First-principles data

Compound; Symmetry; System; Method; Result
HfZr₂Co₃Ni₃Ga₃; No. 44; -; r²SCAN; "DOS within ~0.4 eV of EF 0.263 states/eV per atom; spin polarization near the Fermi level 36.76 %; largest local magnetic moment (spin contribution) 1.504 μ_B"
Pd₄Sn; No. 10; -; PBEsol; DOS within ~0.4 eV of EF 0.546 states/eV per atom
As; No. 164; -; rVV10; "DOS within ~0.4 eV of EF 0.153 states/eV per atom; maximum phonon frequency at Γ (simulation cell) 278.6 cm⁻¹"
NbCrC₂; No. 123; -; LDA (VWN); "DOS within ~0.4 eV of EF 0.680 states/eV per atom; spin polarization near the Fermi level 38.12 %; largest local magnetic moment (spin contribution) 1.645 μ_B"
Cr₂IrAu₅; No. 139; -; LDA; "DOS within ~0.4 eV of EF 0.709 states/eV per atom; spin polarization near the Fermi level 64.73 %; largest local magnetic moment (spin contribution) 3.373 μ_B"
ZrPtZnIn; No. 44; -; HSEsol; DOS within ~0.4 eV of EF 0.294 states/eV per atom
Sc₂IrNi; No. 65; -; optB88-vdW; DOS within ~0.4 eV of EF 0.564 states/eV per atom
WSO₂; No. 65; -; r²SCAN; "DOS within ~0.4 eV of EF 0.256 states/eV per atom; maximum phonon frequency at Γ (simulation cell) 930.3 cm⁻¹"
HfTi₂V₆Mn₃; No. 71; -3.6% biaxial strain parallel to (001), zero out-of-plane strain; HSE06; "DOS within ~0.4 eV of EF 0.612 states/eV per atom; strain energy per atom 54.45 meV per atom; half-trace of the in-plane stress tensor (compression negative) -19.48 GPa"
Nb₂CN; No. 44; -; r²SCAN; "DOS within ~0.4 eV of EF 0.486 states/eV per atom; maximum phonon frequency at Γ (simulation cell) 622.5 cm⁻¹; mixing energy relative to NbN and NbC in the P-6m2 structure -31.63 meV per atom"
TiTa₂C₂; No. 71; -; optB88-vdW; DOS within ~0.4 eV of EF 0.505 states/eV per atom
NbV₃Ni₄; No. 107; -; HSE06; "DOS within ~0.4 eV of EF 0.552 states/eV per atom; maximum phonon frequency at Γ (simulation cell) 317.5 cm⁻¹; mixing energy relative to NbNi and VNi in the P4/nmm structure 27.85 meV per atom"